When Hf4Zr3GeO16 (P-42m) is calculated with HSE06, the net magnetization is 0.00 Bohr magnetons per atom. We ran r2SCAN on Y3InN4 (Cmcm) and found that its computed energy band gap is 1.29 eV. We ran spin-polarised G₀W₀@r2SCAN on SrPbLaFeO6 (P21) (start: r²SCAN) and found that its lowest empty d level relative to the conduction band minimum (G0W0 on top of r²SCAN) is 0.00 eV. We ran r2SCAN on Al₂GaO₆Sc (#8) and found that its enthalpy of formation is -3.09 eV per atom. We ran r2SCAN on HfLa₂O₄ (#64) and found that its V/N is 17.3 Å³ per atom. We ran r2SCAN on Ge₃Pd₂Ta (#62) and found that its V/N is 16.6 Å³ per atom. When Li2AcV2O6 (I4/mmm) is calculated with PBEsol+DMFT at 600 K, the magnetic-ion contribution to the states at the poorer edge of the DMFT gap (0 if there is no gap or a wide band sets it) is 0.00 %. When CoMnNi₂Si₂ (#164) (double counting: fixed, kelvin: 600) is calculated with r2SCAN+DMFT at 600 K with a fixed double counting, the magnetic-ion contribution to the states at the poorer edge of the DMFT gap (0 if there is no gap or a wide band sets it) is 0.00 %.